We ran HSE06 ΔSCF on r2SCAN+rVV10 geometries on a surface In atom (bonded to 3 P, and to As of the adsorbate; 0.5 Å below the adsorbate-free surface's top heavy atom) beside intact adsorbed AsH3 on pristine InP (110) facet (at a coverage of 0.68/nm²) (remark: its lab check passed, but had no case like this) and found that its In 3d5/2 CLS relative to the substrate component is 0.15 eV. We ran HSE06 ΔSCF on r2SCAN+rVV10 geometries on a surface In atom (bonded to 4 O, and to O of the adsorbate; 0.7 Å below the adsorbate-free surface's top heavy atom) beside the adsorbed product of the step O-In(acac)2* + H2O → O-In(OH)(acac)* + Hacac (earlier: In(acac)3 binds at O-H and loses acac as Hacac) on non-crystalline InGaZnO4 carrying 6.9 OH per nm² of surface (at a coverage of 0.86/nm²) (remark: its lab check passed, but had no case like this; one small patch, and a learned potential made the glass; the surface is metastable, as it has a lower form; the product may have lower forms) and found that its In 3d5/2 CLS relative to the substrate component is 0.05 eV. We ran r2SCAN ΔSCF on r2SCAN+rVV10 geometries on a surface In atom (bonded to 3 As, and to F of the adsorbate; 0.4 Å below the adsorbate-free surface's top heavy atom) beside the adsorbed product of the step WF6 → WF5* + F* on pristine InAs (110) facet (at a coverage of 0.64/nm²) (remark: its lab check passed, but had no case like this; the product may have lower forms) and found that its In 3d5/2 CLS relative to the substrate component is -0.07 eV, its initial-state contribution to the In 3d5/2 core-level shift relative to the substrate peak is -0.43 eV and its core-hole screening contribution to the In 3d5/2 BE shift relative to the substrate signal is 0.36 eV. We ran r2SCAN ΔSCF on r2SCAN+rVV10 geometries on a surface In atom (bonded to 5 O, and to F of the adsorbate; 1.2 Å below the adsorbate-free surface's top heavy atom; one of 2 alike) beside reacted WF6 (split into F5W (on In and O) and F (on In)) on pristine bixbyite-type In2O3(111) (at a coverage of 0.56/nm²) (remark: its lab check passed, but had no case like this; other products may be lower) and found that its In 3d5/2 CLS relative to the substrate component is 0.22 eV, its initial-state contribution to the In 3d5/2 core-level shift relative to the substrate peak is 0.04 eV and its core-hole screening contribution to the In 3d5/2 BE shift relative to the substrate signal is 0.18 eV.